First-principles data

At the ωB97M-V//r2SCAN+rVV10 level, the reaction In(tfac)* + F* + Htfac(g) → In(tfac)2* + HF(g) (tfac = trifluoroacetylacetonate) at a top In atom (originally bonded to 6 F) on (01-12) surface of InF3 (surface unit cell of 1.17 nm²) (remark: not checked against measurements; a state may be metastable) shows a reaction energy of the ligand's uptake of 0.04 eV.
At the r2SCAN+rVV10 level, NH2 adsorbed on amorphous Si3N4 with 4.3 F and 4.3 NH per nm² (adsorbed without dissociation, 0.86/nm²) (remark: one small patch, and a learned potential made the glass; the surface is metastable, as it has a lower form; a bond of the surface opens) shows a net Bader charge on the adsorbate of -0.78 e, a vacuum level shift on adsorption of -0.27 eV and a magnitude of the adsorbate's Hirshfeld spin moment of 0.00 μB.
At the HSE06 on r2SCAN geometries level, cubic magnesium aluminum oxide (MgAl2O4) (Fd-3m, cubic) (spinel structure, sheared along [-1-12] on (111), with the other stress components free to relax) (remark: the same calculation in r2SCAN missed its lab check; in r2SCAN an instability sets in before the peak) shows an ideal shear strength (estimated at r2SCAN's peak strain) of 20.5 GPa.
According to ωB97M-V/SMD//B3LYP-D4, H2PO4⁻-mediated Ti–O bond scission in the TiO2 model cluster Ti(OH)3-OTi(OH)3 in water (3 additional explicit water molecules, 1 M etchant, alternative to the lowest pathway found, incoming group binds to the metal first) (remark: this method missed its lab check; the metal has fewer neighbors than in many solids, so may react far more easily than its film; the metal may hold too few waters; ωB97M-V's barriers on metals are below measured ones; forms with a further bridge, which can be much lower, were left out) has a Gibbs energy barrier at 25 °C (largest rise from the reactants or any minimum reached first) of 55.6 kJ/mol.
According to rev-vdW-DF2, the Rh(100) surface with adsorbed single Rh atoms (1.16 nm² surface supercell) (remark: lies above a mixture of thinner and denser layers in rev-vdW-DF2) has a work function (8.6 per nm²) of 5.09 eV, a mean Bader charge per adsorbate (8.6 per nm²) of -0.05 e, a work function (10.3 per nm²) of 5.11 eV, a mean Bader charge per adsorbate (10.3 per nm²) of -0.05 e, a work function (12.0 per nm²) of 5.21 eV and a mean Bader charge per adsorbate (12.0 per nm²) of -0.04 e.
According to PBEsol on HSE06 geometries, a defect pair of a titanium-on-zirconium substitution and a missing oxygen atom (Ti(Zr)–v(O)) in monoclinic O2Zr (charge 0, spin 1, on the O site with 3 Zr at a mean 2.09 Å, about C1 symmetry, nucleus: O with 4 Zr at 2.10 to 2.28 Å, 4.92 Å from the atom with the most spin) (remark: the sign means little, as η is near 1) has a quadrupole coupling eQVzz/h of ¹⁷O of 0.64 MHz.
According to HSE06, a Hf atom (bonded to 6 O at 2.07 to 2.26 Å and 1 Al at 3.10 Å; 2.1 Å from the defect's centre; 1.4 Å into the amorphous HfO2 from the interface) at an O vacancy (charge 0; 0.1 Å into the amorphous Al2O3 from the interface) in a stack of amorphous HfO2 on amorphous Al2O3 (remark: one small model of the interface; a lower structure may be missing) has an intrinsic-atomic-orbital (IAO) charge of Hf (ground state) of 1.45 e.
At the r2SCAN+rVV10 level, a CaTiO3-based perovskite alloy with 2 Bi on the Ca sublattice and 2 Sc on the Ti sublattice per 8 formula units (P1, one SQS, σ_ij = 0, pseudocubic frame with a ≤ b ≤ c) (remark: not checked against measurements; the perovskite cell's tilts and polarity may come from its cation order; the cell is polar, so this may be a frozen ferroelectric's response; includes local shifts around the defects) shows an ionic polarization from formal charges of 17.0 μC/cm².
According to rev-vdW-DF2//r2SCAN+rVV10, the initially bare surface of amorphous Al2O3 with sulfur replacing 0.9 oxygen atoms per square nanometer (surface unit cell of 1.11 nm²) (remark: one patch of a glass that a learned potential made) has a shift of the vacuum level from the unmodified surface (against the potential deep in the slab) of 0.19 eV.
At the PBEsol on HSE06 geometries level, a defect pair of a magnesium-on-aluminum substitution and a zinc-on-aluminum substitution (Mg(Al)–Zn(Al)) in aluminum nitride (AlN) (charge 0, spin 1, about Cs symmetry, nucleus: Al with 4 N at 1.88 to 1.89 Å, 1.88 Å from the atom with the most spin, mean of 2 alike) shows a quadrupole coupling eQVzz/h of ²⁷Al of 2.57 MHz and a net spin on the atom (in its Voronoi cell) of 0.003 electrons.
According to HSE06, a defect pair of a nitrogen-on-oxygen substitution and a missing oxygen atom (N(O)–v(O)) in cubic In2O3 (total magnetization (μB): 0 for q = +3, 1 for q = +2, metastable minimum for q = +2) (remark: one charge is never the lowest (negative U); the pair isn't bound at some charges; depends on the cell's size) has a transition level above valence band (+3/+2) of 2.38 eV and a transition level below conduction band (+3/+2) of 0.22 eV.
According to HSE06, a defect pair of an aluminum-on-tin substitution and an aluminum-on-tin substitution (Al(Sn)–Al(Sn)) in rutile O2Sn (charge -1, spin 1/2, about Cs symmetry, nucleus: Sn with 6 O at 2.06 to 2.09 Å, 4.67 Å from the atom with the most spin) (remark: the isotropic part lacks core polarization) has an isotropic ¹¹⁹Sn hyperfine coupling a of 18.1 MHz and an axial ¹¹⁹Sn hyperfine coupling b (A∥ = a + 2b) of 0.50 MHz.
According to binary-encounter-Bethe (BEB) theory on G0W0 levels//ωB97X-D3(BJ), gaseous GaH3(OMe2) (name: (dimethyl ether)trihydridogallium) (remark: not checked against measurements) has a total electron-impact ionization cross section at 100 eV of 11.8 Å², a total electron-impact ionization cross section at 200 eV of 9.67 Å², a total electron-impact ionization cross section at 500 eV of 5.97 Å² and a total electron-impact ionization cross section at 1000 eV of 3.74 Å².
According to HSE06-D3(BJ)//r2SCAN+rVV10 with a CCSD(T) cluster correction, the etch step (*Si)(*SiH)2Si• + CH2F2(g) → (*Si)(*SiH)2SiF + CH2F(g) (the dangling bond taking F from CH2F2) on Si(110), with one H on each top Si atom (1.25 nm² cell) (remark: this method missed its lab check on barriers; semilocal DFT tends to lower or remove radicals' barriers) has an activation barrier (from the adsorbed state) of 1.39 eV, a transition-state energy (relative to the separated reactants) of 1.26 eV, a reverse barrier (from the adsorbed products) of 1.97 eV and an overall barrier (largest rise from any state to a later one, desorption included) of 1.39 eV.
According to optB88-vdW//rev-vdW-DF2, CH3OH* → CH3O* + H* on Ru(0001) precovered with 1.3 hfac nm⁻² (1.59 nm² cell, hfac: hexafluoroacetylacetonate) (remark: the same calculation in rev-vdW-DF2 missed its lab check on clean surfaces' barriers; the barrier may be too high, as the path starts above the reactants' lowest state; any barrier to entering the layer is left out) has an energy of the transition state relative to the gas-phase reactant of -0.07 eV.
At the PBEsol on HSE06 geometries level, an O vacancy (charge 0; 1.3 Å into the amorphous SiO2 from the interface at the N face (000-1) of GaN; nearest its centre are Si at 1.3 Å, Si at 1.5 Å and O at 2.2 Å) in a stack of GaN with SiO2 films on its polar faces (remark: atoms' shifts narrowly missed their lab check; one small model of the interface) shows an initial-state Ga 2p binding-energy shift caused by the defect (one atom 3.3 Å from the defect's centre) of 0.01 eV, an initial-state O 1s binding-energy shift caused by the defect (one atom 3.5 Å from the defect's centre) of -0.02 eV, an initial-state Ga 2p binding-energy shift caused by the defect (one atom 3.6 Å from the defect's centre) of 0.13 eV and an initial-state Ga 2p binding-energy shift caused by the defect (one atom 3.7 Å from the defect's centre) of 0.02 eV.